Computed values

According to RPA@r2SCAN, NiAs-type IrSn has a formation energy per atom of -0.29 eV per atom.

At the vdW-DF3-opt1 level, Ag2B (P63/mmc) shows a formation energy per atom of 0.72 eV per atom.

According to DFT (r2SCAN), CaO4Sb2 (No. 12) (remark: doubtful: it includes the strain energy of another functional's geometry) has a formation energy per atom of -1.95 eV per atom.

At the PET-OMAD-S (machine-learned potential) level, AgCdNaSe2 (No. 156) shows a formation energy per atom of -0.57 eV per atom.

At the PET-OMat-S (machine-learned potential) level, NTa (No. 194) shows a formation energy per atom of -1.10 eV per atom. As measured, NTa (phase not stated) has a formation enthalpy of -58.2 kcal/mol (298 K).

According to PET-OMAD-S (machine-learned potential), Li2GeSe3 (Cc) has a formation energy per atom of -0.76 eV per atom.

At the MACE-MPA-0 (machine-learned potential) level, Si4TaV (No. 129) ((2+2) SL) shows a formation energy per atom of -0.41 eV per atom.

According to DFT-PBEsol, AgIn (No. 62) has a formation energy per atom of -0.04 eV per atom.

According to DFT-PBEsol, U2CuNiP4 (P21/m) (2 + 2 superlattice) has a formation energy per atom of -0.73 eV per atom.

At the MACE-MPA-0 (machine-learned potential) level, ErIrGe3 (I4mm) shows a formation energy per atom of -0.53 eV per atom.

At the DFT-PBEsol level, CdCu2GeS4 (No. 121) shows a formation energy per atom of -0.45 eV per atom.

At the DFT-PBEsol level, BaLa2N2O2Sr (No. 160) ((2+2) SL) shows a formation energy per atom of -2.04 eV per atom.

At the DFT-PBEsol level, AsMoP (No. 26) ((1+1) SL) shows a formation energy per atom of -0.42 eV per atom.

At the SCAN+rVV10 level, L12 Ni3Si (remark: doubtful: it includes the strain energy of another functional's geometry) shows a formation energy per atom of -0.48 eV per atom. Experimentally, it has a formation enthalpy of -149.1 kJ/mol, or -0.3863 eV/atom (298 K).

According to vdW-DF, CaNa2Sb2Sr (No. 115) ((4+4) SL) (remark: doubtful: it includes the strain energy of another functional's geometry) has a formation energy per atom of -0.89 eV per atom.

According to DFT (r2SCAN), As2Mg2PSbSn2 (No. 1) ((1+1) SL) has a formation energy per atom of -0.35 eV per atom.